DFT results

[r2SCAN+rVV10] short-circuited TiN(111)/Hf0.5Zr0.5O2(001)/TiN(111) capacitor with a polar Pca2_1 film and Ti-terminated electrodes, 8 cation planes thick, ordered alloy, rock-salt TiN strained to fit the film, abrupt single-domain model, polarization counted from cubic fluorite, polarized from bottom to top, with one added H atom in the top electrode, one per 79 Å², neutral cell, planes counted from the interface that the polarization points away from (remark: not checked against measurements; the film became distorted at an interface): mean cation Bader charge q_Bader in cation plane 1 = 2.19 e, mean cation Bader charge q_Bader in cation plane 2 = 2.67 e, mean cation Bader charge q_Bader in cation plane 3 = 2.67 e, mean cation Bader charge q_Bader in cation plane 4 = 2.67 e, mean cation Bader charge q_Bader in cation plane 5 = 2.67 e, mean cation Bader charge q_Bader in cation plane 6 = 2.63 e
[r2SCAN+rVV10] short-circuited RuO2(100)/Hf0.5Zr0.5O2(001)/RuO2(100) capacitor with a polar Pca2_1 film and O-terminated electrodes, 6 cation planes thick, ordered alloy, rutile RuO2 strained to fit the film, abrupt single-domain model, polarization counted from cubic fluorite, polarity named as it started, planes counted from the interface that the polarization points away from (remark: not checked against measurements; the film distorted out of its phase): mean cation Bader charge q_Bader in cation plane 1 = 2.64 e, mean cation Bader charge q_Bader in cation plane 2 = 2.67 e, mean cation Bader charge q_Bader in cation plane 3 = 2.67 e, mean cation Bader charge q_Bader in cation plane 4 = 2.66 e, mean cation Bader charge q_Bader in cation plane 5 = 2.67 e, mean cation Bader charge q_Bader in cation plane 6 = 2.64 e
[r2SCAN+rVV10] wurtzite Al0.67Sc0.33N(0001) thin-film capacitor with its top and bottom Mo(110) electrodes shorted together, 8 cation planes thick, ordered alloy with zigzag chains of the rarer cation, at -1% biaxial strain, bcc Mo strained to fit the film, abrupt single-domain model, planes counted from the interface that the polarization points away from (remark: not checked against measurements; the electrode is strained by up to 5.3%): mean cation Bader charge q_Bader in cation plane 1 = 2.19 e, mean cation Bader charge q_Bader in cation plane 2 = 2.23 e, mean cation Bader charge q_Bader in cation plane 3 = 2.23 e, mean cation Bader charge q_Bader in cation plane 4 = 2.22 e, mean cation Bader charge q_Bader in cation plane 5 = 2.22 e, mean cation Bader charge q_Bader in cation plane 6 = 2.22 e